| Formula | Space group | System | Theory | Remark | Result |
|---|---|---|---|---|---|
| rhombohedral KTlSr2Br6 | R3 | - | GGA-PBEsol | - | G_VRH 5.48 GPa; E_VRH 15.00 GPa; second-order elastic constant C11 29.22 GPa; second-order elastic constant C12 19.28 GPa; second-order elastic constant C13 15.50 GPa |
| orthorhombic InGa3N4 | Pmm2 | - | r²SCAN | - | lowest optical-branch frequency at the BZ center (negative for an imaginary mode) 113.5 1/cm |
| trigonal HfZr4S3Se7 | P3m1 | - | PET-OMat-S+D3(BJ) (machine-learned potential) | - | cell volume per atom 23.6 Å³/atom |
| tetragonal Sr2MgCu | P4mm | - | GGA-PBEsol | - | ΔEf 0.06 eV per atom |
| orthorhombic HCdOF | Pnma | - | r²SCAN | - | lowest optical-branch frequency at the BZ center (negative for an imaginary mode) 43.07 1/cm |
| orthorhombic Mg3ZnO4 | Pmm2 | - | HSE | - | theoretical band gap Eg 3.58 eV |
| tetragonal Ca2AuAg | P4/mmm | - | LDA | - | N(E) within ~0.2 eV of EF 0.645 states/eV per atom; mean magnitude of the group velocity on the Fermi surface 6.573 10⁵ m/s |
| orthorhombic MoNi3 | Pmmm | - | GGA-PBEsol | - | intrinsic resistivity at 300 K 15.5 μΩ·cm |
| In3P2As | P3m1 | - | GGA-PBEsol | - | lowest optical-branch frequency at the BZ center (negative for an imaginary mode) 41.53 1/cm; lattice thermal conductivity (κxx + κyy + κzz)/3 at 300 K 27.99 W m-1 K-1; basal-plane (⊥ c) lattice thermal conductivity at T = 300 K 28.45 W m-1 K-1; lattice thermal conductivity parallel to c (300 K) 27.07 W m-1 K-1; average lattice thermal conductivity of the isotopically pure crystal at 300 K 28.08 W m-1 K-1 |
| trigonal NiCuSb2 | P-3m1 | -1% biaxial strain parallel to (11-20) | CHGNet 0.3.0 (machine-learned potential) | - | lowest optical-branch frequency at the BZ center (negative for an imaginary mode) 37.29 1/cm |
| Li2TiF6 | P-31m | +2.25% shear strain between [0001] and [1-100] | HSE | - | theoretical band gap Eg 6.87 eV |
| monoclinic Rh3Pd2PtO6 | C2/m | - | GGA-PBEsol | - | B0 212 GPa |
| trigonal CsLiSnCl6 | P312 | - | MACE-MPA-0+D3(BJ) (machine-learned potential) | - | ΔEf -1.64 eV per atom |
| rhombohedral LaH2Br | R-3m | - | HSE06+D3 | - | cell volume per atom 18.7 Å³/atom |
| tetragonal TaZnGaGe | I-4m2 | - | r²SCAN | doubtful | free-carrier plasma energy in the c direction 3.153 eV |
| monoclinic KTlTeSe4 | Cm | +1.6% biaxial strain parallel to (001) | HSE | - | theoretical band gap Eg 1.39 eV |